We ran TASK on an N dangling bond backed by two Si and one Al, with the N replaced by Se, near the Si$_{3}$N$_{4}$/polar Al$_{0.25}$Ga$_{0.75}$N interfaces (amorphous Si$_{3}$N$_{4}$ on Al$_{0.25}$Ga$_{0.75}$N(0001) (metal polarity), interface 1, 1.1 Å into the Si$_{3}$N$_{4}$) (remark: one site in one model; shallow levels aren't counted; the defect moves or rebonds away from this site; the carrier is trapped on other atoms nearby) and found that its stable defect charge at E$_{F}$ − E$_{V}$ = 0, with E$_{V}$ that of Al$_{0.25}$Ga$_{0.75}$N is 2 e and its lowest-energy charge state with the Fermi level at the Al$_{0.25}$Ga$_{0.75}$N CBM is 0.00 e.